compound & case & method & remark & result \\
\hline
P substituted at the Ta position in non-crystalline TaB$_{2}$ & mean over sites & PBEsol on r2SCAN geometries & not checked against measurements; a learned potential made the glass; some hops differ from the host atom's; sites were chosen for an easy hop of the host's atom & E$_{b}$(solute–V_Ta), neighbouring pair, positive for attraction 0.32 eV \\
Hf substituted at the Ta position in non-crystalline TaB$_{2}$ & mean over sites & RPBE on r2SCAN geometries & not checked against measurements; a learned potential made the glass; sites were chosen for an easy hop of the host's atom & E$_{b}$(solute–V_Ta), neighbouring pair, positive for attraction 0.15 eV; vacancy exchange barrier with a neighboring Ta vacancy 1.78 eV; activation energy of the vacancy hop relative to that of Ta itself (difference in barriers minus vacancy binding) -0.20 eV \\